DFT results

* monoclinic Ir-In-Sn compound Ir₄In₃Sn₃ (space group P2/m, #10): r²SCAN Debye temperature from elastic constants 261.9 K
* orthorhombic Ta-Pt compound TaPt₃ (space group Pmmn, #59), at the lattice parameters of TaAu₃: GGA-PBEsol Debye temperature from elastic constants 226.2 K
* monoclinic La₆As₃PSe₂ (space group C2/m, #12): GGA-PBEsol Debye temperature from elastic constants 285.5 K
* monoclinic sodium indium gallium iodide (NaIn₂GaI₄) (space group P2/m, #10): GGA-PBEsol Debye temperature from elastic constants 129.9 K
* TaIrNi2 (space group P4/mmm): HSE Debye temperature from elastic constants 410.2 K
* triclinic lithium tin chloride (LiSnCl₃) (space group P1, #1): GGA-PBEsol Debye temperature from elastic constants 149.5 K
* orthorhombic HfGeO₄ (space group Cmmm, #65): HSE Debye temperature from elastic constants 594.7 K
* BiSbTe (space group Pnma), on the lattice of BiAsTe: GGA-PBEsol Debye temperature from elastic constants 193.6 K